Computed values

Q: What does r²SCAN give for CuCoS4 in P21/c?
A: The G-modulus is 49 GPa and the Young's modulus (Y) is 125 GPa.

Task: estimate the r²SCAN+rVV10 result for Ga3GeAs4 in I-42m.
Answer: G-modulus 11 GPa and Young's modulus (Y) 32 GPa

Q: What does r²SCAN+U give for a (110)-oriented inverse spinel nickel aluminate surface in Imma?
A: The γ_surf is 1.5 J/m^2.

Q: What does r²SCAN give for LiTiIrAl in F-43m?
A: The G-modulus is 73 GPa and the Young's modulus (Y) is 189 GPa.

Task: estimate the HSEsol result for CaYBiSe4 in P2/m.
Answer: calculated direct band gap 1.89 eV, theoretical density 5.54 g/cm3 and E_hull (compound itself excluded from the hull) 23 meV/atom

Q: What does r²SCAN+rVV10 give for zirconium monoboride in R-3m?
A: The G-modulus is 95 GPa and the Young's modulus (Y) is 237 GPa.

Task: estimate the r²SCAN+rVV10 result for Lu2IrIn in Fm-3m.
Answer: theoretical density 13.02 g/cm3, E_hull (compound itself excluded from the hull) 129 meV/atom, cohesive energy Ec 5.54 eV/atom and total density of states (TDOS) at EF 0.45 per eV per atom

Q: What does r²SCAN give for Sr4CaCl10 in R-3m?
A: The hole self-trapping energy is 1.233 eV and the self-trapped hole level depth is 3.10 eV.

Task: estimate the r²SCAN+rVV10 result for LiSnSbSe3 in P3m1.
Answer: atomic volume 24 Å³/atom

Q: What does r²SCAN give for a (211)-oriented BiAl2Se4 surface in P4/nnc?
A: The γ_surf is 0.3 J/m^2.

Q: What does r²SCAN give for the (001) surface of Fe5Ga2Si in P4/mmm?
A: The γ_surf is 1.8 J/m^2.

Task: estimate the r²SCAN+rVV10 result for Mg5SeS4 in R-3m.
Answer: atomic volume 18 Å³/atom